Simulation summary

InSiAs (space group Imm2, orthorhombic) by a fit to the RPA's screening (on r2SCAN's bands) → inverse screening length μ 1.18 Å⁻¹
ZnAl2S4 (space group I-4) by a fit to the RPA's screening (on r2SCAN's bands) → inverse screening length μ 1.26 Å⁻¹
BaLa2MgO5 (space group Immm, orthorhombic) by a fit to the RPA's screening (on r2SCAN's bands) → inverse screening length μ 1.40 Å⁻¹
Ca3TeO6 (space group P21/c, monoclinic) by a fit to the RPA's screening (on r2SCAN's bands) → inverse screening length μ 1.44 Å⁻¹
SiTe3 (space group P21/c, monoclinic) by a fit to the RPA's screening (on r2SCAN's bands) → inverse screening length μ 1.08 Å⁻¹
scheelite-type PbMoO4 by a fit to the RPA's screening (on r2SCAN's bands) → inverse screening length μ 1.32 Å⁻¹
BiInS3 (space group Cmc21, orthorhombic) by a fit to the RPA's screening (on r2SCAN's bands) → inverse screening length μ 1.23 Å⁻¹
hexagonal perovskite Ba5Ta4O15 by a fit to the RPA's screening (on r2SCAN's bands) → inverse screening length μ 1.41 Å⁻¹
Zn2GeS4 (space group I-4) by a fit to the RPA's screening (on r2SCAN's bands) → inverse screening length μ 1.28 Å⁻¹
Ca3Al3N5 (space group P-1) by a fit to the RPA's screening (on r2SCAN's bands) → inverse screening length μ 1.35 Å⁻¹
BaY2S4 (space group Pnma, orthorhombic) by a fit to the RPA's screening (on r2SCAN's bands) → inverse screening length μ 1.26 Å⁻¹
Cu2MoO4 (space group Fddd) by a fit to the RPA's screening (on r2SCAN's bands) → inverse screening length μ 1.27 Å⁻¹
MgCdZn2Te4 (space group I-42m, tetragonal) by a fit to the RPA's screening (on r2SCAN's bands) → inverse screening length μ 1.13 Å⁻¹
CaCO3 (space group P-1, triclinic) by a fit to the RPA's screening (on r2SCAN's bands) → inverse screening length μ 1.46 Å⁻¹
Bi4O7 (space group P-1) by a fit to the RPA's screening (on r2SCAN's bands) → inverse screening length μ 1.30 Å⁻¹
SbAsS3 (space group Pnma) by a fit to the RPA's screening (on r2SCAN's bands) → inverse screening length μ 1.22 Å⁻¹
Ba2CdTe3 (space group Pnma, orthorhombic) by a fit to the RPA's screening (on r2SCAN's bands) → inverse screening length μ 1.16 Å⁻¹
Ti2ON2 (space group P1) by a fit to the RPA's screening (on r2SCAN's bands) → inverse screening length μ 1.46 Å⁻¹
KAgSe (space group P4/nmm, tetragonal) by a fit to the RPA's screening (on r2SCAN's bands) → inverse screening length μ 1.23 Å⁻¹
Ba2TeBr2 (space group P-3m1, trigonal) by a fit to the RPA's screening (on r2SCAN's bands) → inverse screening length μ 1.15 Å⁻¹
Ba2SiTe4 (space group P21/m, monoclinic) by a fit to the RPA's screening (on r2SCAN's bands) → inverse screening length μ 1.15 Å⁻¹
Ba4Hf3O10 (space group I4/mmm, tetragonal) by a fit to the RPA's screening (on r2SCAN's bands) → inverse screening length μ 1.41 Å⁻¹
Sr4Hf3TiO12 (space group P-1) by a fit to the RPA's screening (on r2SCAN's bands) → inverse screening length μ 1.43 Å⁻¹
NaTa3O8 (space group Ibam, orthorhombic) by a fit to the RPA's screening (on r2SCAN's bands) → inverse screening length μ 1.40 Å⁻¹
NaGaP (space group C2/m, monoclinic) by a fit to the RPA's screening (on r2SCAN's bands) → inverse screening length μ 1.16 Å⁻¹
YbCl2 (space group Pbca) by a fit to the RPA's screening (on r2SCAN's bands) → inverse screening length μ 1.31 Å⁻¹
KYP2O7 (space group Cmcm, orthorhombic) by a fit to the RPA's screening (on r2SCAN's bands) → inverse screening length μ 1.38 Å⁻¹
wurtzite-stannite Cu2CdGeS4 (space group Pmn21) by a fit to the RPA's screening (on r2SCAN's bands) → inverse screening length μ 1.27 Å⁻¹
TiNb3O6 (space group R-3, rhombohedral) by a fit to the RPA's screening (on r2SCAN's bands) → inverse screening length μ 1.35 Å⁻¹
HgBeTe2 (space group I-42d) by a fit to the RPA's screening (on r2SCAN's bands) → inverse screening length μ 1.18 Å⁻¹
CdInAsS (space group R3m) by a fit to the RPA's screening (on r2SCAN's bands) → inverse screening length μ 1.18 Å⁻¹
CuGa2AsS2 (space group I-4m2) by a fit to the RPA's screening (on r2SCAN's bands) → inverse screening length μ 1.25 Å⁻¹